First-principles data

ordered Sc0.5Al0.5N (space group P4/mmm), under biaxial strain of +2.4% in the (001) plane, other dimensions fixed by GGA-PBEsol => E_strain 17.68 meV/atom, avg. in-plane stress (+ = tension) 11.35 GPa
wurtzite ZnO (space group P63mc), -0.8% biaxial strain in the (11-20) plane by PET-OMAD-S (machine-learned potential) => E_strain 0.870 meV/atom, avg. in-plane stress (+ = tension) -1.421 GPa
Ag2ZrCl6 (space group R-3), under biaxial strain of +2% in the (0001) plane, other dimensions fixed by rVV10 => E_strain 3.033 meV/atom, avg. in-plane stress (+ = tension) 0.900 GPa
Mg2Zn2STe3 (space group Pmm2), +3% uniaxial strain along [100] by GGA-PBEsol => E_strain 3.791 meV/atom, longitudinal stress in uniaxial tension (+) or compression (−) 1.428 GPa
Mg3ZnSeTe3 (space group Cm), biaxially strained by +1.5% in the (100) plane by r²SCAN => E_strain 3.336 meV/atom, avg. in-plane stress (+ = tension) 1.144 GPa
BiSb3S4Te2 (space group Cm), uniaxial [010] strain of -2% by rVV10 => E_strain 2.392 meV/atom, longitudinal stress in uniaxial tension (+) or compression (−) -1.367 GPa
AcSBr (space group P4/nmm), +2.4% strain along [001], no Poisson relaxation by GGA-PBEsol => E_strain 4.689 meV/atom, longitudinal stress in uniaxial tension (+) or compression (−) 1.997 GPa
wurtzite InSb (space group P63mc), -4.5% biaxial strain in the (0001) plane by GGA-PBEsol => E_strain 43.45 meV/atom, avg. in-plane stress (+ = tension) -4.685 GPa
BaSiO3 (space group R-3m), uniaxial [1-100] strain of -4.5% by rigid-ion Morse (force field) => E_strain 13.36 meV/atom, longitudinal stress in uniaxial tension (+) or compression (−) -7.819 GPa
ordered AgBr0.2I0.8 (space group I4/mmm), biaxially strained by -2% in the (110) plane by GFN1-xTB (tight binding) => E_strain 7.999 meV/atom, avg. in-plane stress (+ = tension) -2.411 GPa
CdGa2O4 (space group P-42m), under biaxial strain of +2.4% in the (001) plane, other dimensions fixed by GGA-PBEsol => E_strain 10.25 meV/atom, avg. in-plane stress (+ = tension) 4.686 GPa
Ga2AlP2As (space group Imm2), biaxially strained by +1% in the (010) plane by GFN1-xTB (tight binding) => E_strain 1.828 meV/atom, avg. in-plane stress (+ = tension) 1.302 GPa
Al2B3N5 (space group I-4m2), biaxially strained by -1% in the (100) plane by GGA-PBEsol => E_strain 3.720 meV/atom, avg. in-plane stress (+ = tension) -7.705 GPa
ScAuO2 (space group R-3m), under biaxial strain of +3% in the (0001) plane, other dimensions fixed by MACE-MPA-0+D3(BJ) (machine-learned potential) => E_strain 18.72 meV/atom, avg. in-plane stress (+ = tension) 6.866 GPa
zinc blende ZnTe, shear strain of +1.5% between the [001] and [110] directions by Stillinger-Weber (force field) => E_strain 0.455 meV/atom, σ_shear 0.338 GPa
6H-SiC (space group P63mc), +1.6% biaxial strain in the (0001) plane by MEAM (force field) => E_strain 9.374 meV/atom, avg. in-plane stress (+ = tension) 8.872 GPa